Crystal; Symmetry; Case; Functional; Remark; Result
Au1 Cu1 Zn2(100) slab; Pmmn, orthorhombic; thickness t = 4.4 Å; r²SCAN; -; work function φ 4.6 eV
Mg2 Pd3 Sb1(11-20) slab; P-3m1, trigonal; thickness t = 9.1 Å; mBEEF; -; work function φ 4.2 eV
Ga3 N1 P1 Sb1; C2, monoclinic; point defect Te_{Sb}, sublattice concentration 1/5; PET-OMat-S (machine-learned potential); -; substitutional energy -0.2 eV
Au2 Nb1; I4/mmm, tetragonal; point defect V_{Au}^{0}, in the niobium-rich limit, using a cell of 27 atoms; HSE; doubtful: it includes the strain energy of another functional's geometry; formation energy E_f 1.6 eV
Br6 Li1 Rb2 Rh1(10-10) slab; P-3m1, trigonal; thickness t = 6.3 Å; HSE; -; theoretical minimum direct band gap 3.107 eV
C1 Cr1 Ga1 Ta1; P-6m2, hexagonal; point defect H_{i}^{0}, 32-site supercell, all Δμ = 0 relative to the elemental phases; MACE-MPA-0 (machine-learned potential); -; formation energy E_f 0.0 eV
AgCu2Al; Pmmn; (100) surface, 4.3 Å film; GGA-PBEsol; -; work function φ 4.6 eV
Ni2AgIn2; P-3m1; (10-10) surface, 11.2 Å film; HSE; -; theoretical Eg 0.0 eV
hexagonal close-packed Ba; -; point defect Ne_{i}^{0}, supercell of 36 atoms; GGA-PBEsol; -; density of states within about 0.4 eV of the Fermi energy 1.653 states/eV per atom
Cr1 F6 In1 Sc1; C2, monoclinic; -; HSE; -; "unit-cell edge length a 5.847 Å; cell length b 9.513 Å; c 5.975 Å; theoretical density 3.256 g/cm^3; average nearest-neighbor distance 2.053 Å; angle β between the conventional lattice vectors a and c 91.08 °"
Ag1 Al1 Cu2 Ni1; Pm, monoclinic; -; GGA-PBEsol; -; "density of states within about 0.4 eV of the Fermi energy 0.629 states/eV per atom; near-EF spin polarization -12.32 %; maximum local spin moment 0.188 μ_B; mixing enthalpy with respect to R3m NiCu3Al and R3m NiAg3Al 41.33 meV atom⁻¹"
Bi1 Br1 Ca1 S2(100) slab; C2/m, monoclinic; thickness t = 13.2 Å; HSE12s; -; E_vac − E_CBM 4.1 eV